First-principles data

formula & system & method & remark & result \\
\hline
reaction Ni(CH2CHCH2)(Cp)* → Ni(cyclo[CCHCHCHCH])(CH2CHCH2)* + H* on Si-terminated NiSi2(111) precovered with 5.2 CH3 per nm² & 1.15 nm² cell & optB88-vdW//rev-vdW-DF2 & the same calculation in rev-vdW-DF2 missed its lab check on clean surfaces' barriers; only an estimate, as no saddle converged & activation energy from the adsorbed reactant 0.93 eV; energy of the activated complex relative to the reactant in the gas phase 0.03 eV; E_TS(covered) − E_TS(clean), both relative to the gas phase 0.85 eV \\
amorphous In-Ga-Zn oxide (In:Ga:Zn = 1:2:1) & O atom (bonded to 2 In and 1 Zn; 2.93 Å from the defect) at an O vacancy holding one H (charge -1; as H on metal; the missing O was bonded to 2 In, 1 Ga and 1 Zn; nearest metals Zn at 1.9 Å, In at 2.3 Å, In at 2.3 Å, Ga at 2.5 Å and In at 3.4 Å) & r2SCAN & such values missed their lab check; a learned potential made the glass; it may ionize in a larger cell; metals trap two of the electrons, and in HSE06 such forms are almost never as stable as charge +1 & ¹⁷O quadrupolar coupling constant C_Q 4.88 MHz; asymmetry parameter of the nuclear quadrupole interaction 0.23 \\
Cl2 adsorbed on bare GaAs(110) & coverage 0.74 per nm², intact & RPBE-D3//r2SCAN+rVV10 & the same calculation in r2SCAN+rVV10 missed its lab check; at best metastable, as a reacted form is lower in r2SCAN+rVV10 & ΔE_ads (negative means binding) -0.65 eV \\
amorphous oxide with a metal composition of In:Ga:Zn = 10:1:1 & O atom (bonded to 3 In at 2.09 to 2.12 Å), defect-free, quenched sample 6 & r2SCAN with semicore states & such values missed their lab check; a learned potential made the glass & ¹⁷O quadrupolar coupling constant C_Q 4.92 MHz \\
an N vacancy near the interface of Al2SiO5 on GaN(0001) & 4.1 Å into the GaN from interface 1, the Ga face, (0001), of GaN against Al2SiO5, total charge +1, reaction: the N vacancy + H2 → 2 H on its cations & r2SCAN & one path at one site in one model; the H2 is bound to the site; the start is hardly a minimum; the climb out of an intermediate well exceeds this barrier; more than one step, with one saddle converged; not checked against measurements & forward barrier height 0.03 eV \\
a-Ga-Zn-O (cation ratio Ga:Zn = 1:5) & O atom (bonded to 1 Ga and 2 Zn; to 1 Ga and 3 Zn without the defect; 3.54 Å from the defect) at an O vacancy (charge +2; the missing O was bonded to 4 Zn; nearest metals Zn at 1.6 Å, Zn at 1.9 Å, Zn at 2.2 Å, Zn at 2.5 Å and Zn at 3.1 Å) & LAK on r2SCAN geometries & such values missed their lab check; a learned potential made the glass; includes a lasting rearrangement of the glass & ¹⁷O quadrupolar coupling constant C_Q 3.64 MHz \\
gas-phase reaction HCl + Si(OCH3)(OSiH3)3 → CH3OH + SiCl(OSiH3)3 & second reactant: a molecular model of a methoxy group; surface modeled: silica & ωB97X-D3(BJ) & - & ΔS of reaction at 1 bar and 298 K 14.1 J/(mol K) \\
the reaction CoCp(CO)2* → Co(CO)2* + (Cp)* on Co/Si-terminated CoSi(100) precovered with 6.4 Cl per nm² & 1.56 nm² cell & harmonic transition-state theory on rev-vdW-DF2 & this method missed its lab check on clean surfaces' barriers; the surface itself rearranges; the layer rearranges into a higher form than its reference, and a lower one may exist; any barrier to entering the layer is left out; DFT didn't follow the whole path; may be too fast, as any rise to the separated fragments isn't counted & log₁₀ of the reaction probability per gas-surface collision at 300 °C, without blocking by the layer -8.3 \\
Ru(PF3)3* dissociation into Ru(PF3)2* and PF3* on Ru(0001) & - & harmonic transition-state theory on RPBE//rev-vdW-DF2 & a ligand is bound by another atom than usual; an earlier saddle may be higher & log10 of the reverse rate coefficient in s⁻¹ per surface site at 300 °C, for unit coverages of the reacting species 7.6 \\
Al(CH3)2Cl on Al/Rh-terminated RhAl(110) with 3.0 preadsorbed PF3 per nm² & 1.01 nm² cell & rev-vdW-DF2 & - & net Bader charge of the adsorbate 0.27 e; change in work function due to adsorption -0.14 eV; highest-frequency harmonic mode of the adsorbate 3065 1/cm \\
a-In-Zn-O (cation ratio In:Zn = 1:3) & Zn atom (bonded to 4 O at 1.95 to 2.03 Å), defect-free, quenched sample 5 & r2SCAN with semicore states & such values missed their lab check; a learned potential made the glass; the sign means little, as η is near 1 & ⁶⁷Zn C_Q 13.8 MHz \\
polar orthorhombic (Pca21) Hf0.75Zr0.25O2 with Ti on 6.25% of the cation sites & stress-free, one quasi-random Hf23Zr7Ti2O64 cell, uniform polarization reversal through the tetragonal structure & HSE06 on r2SCAN+rVV10 geometries & not checked against measurements & ferroelectric switching energy barrier 59.8 meV per formula unit \\
gaseous MoO2Cl2(AsH3) & name: (arsine)dichlorodioxomolybdenum & G0W0@ωB97X-D3(BJ)//ωB97X-D3(BJ) & not checked against measurements & ionisation energy of occupied level 13, counted from the highest, degenerate levels grouped 14.7 eV; ionisation energy of occupied level 14, counted from the highest, degenerate levels grouped 15.1 eV; ionisation energy of occupied level 15, counted from the highest, degenerate levels grouped 21.8 eV; ionisation energy of occupied level 16, counted from the highest, degenerate levels grouped 24.9 eV; ionisation energy of occupied level 17, counted from the highest, degenerate levels grouped 28.6 eV \\
missing O atom with Cl added, near the boundary of amorphous La2O3 on amorphous SiO2 & 1.8 Å into the amorphous La2O3 from interface 1 & TASK & one site in one model; the glass itself may hold the carrier; includes a wider rearrangement of the stack; the same calculation in HSE06 missed its lab check & thermodynamic transition level ε(+1/0) relative to the valence band maximum of amorphous La2O3 4.07 eV; thermodynamic transition level ε(0/-1) relative to the valence band maximum of amorphous La2O3 4.65 eV \\
first saddle point for aqueous HF/HCl cleavage of the Si-N bond of Si(OH)2F-NHSiH3, a cluster model of SiN_x, with HF as the etchant & 3 further explicit waters, etchant at 1 mol/L, its parts already together, associative path; at this point: Si-F forms & B3LYP-D4/C-PCM & - & Si-N bond distance (bond to the leaving group) 1.817 angstrom; magnitude of the imaginary vibrational frequency 172 1/cm; r(Si–F, forming) 2.367 angstrom; angle of the bond being formed to the leaving-group bond 77 deg \\
isolated Pt(ads) at step B (triangular microfacet) of Zr(0001) & - & transition-state theory on RPBE with PBEsol's prefactor & the same calculation in r2SCAN+rVV10 missed its lab check on barriers; the program warned about an electronic state; the slab's magnetism may be an artefact & hopping rate per path along the step edge, at its foot, at 25 °C 8.7e+09 s⁻¹; hopping rate per path along the step edge, at its foot, at 100 °C 2.4e+10 s⁻¹ \\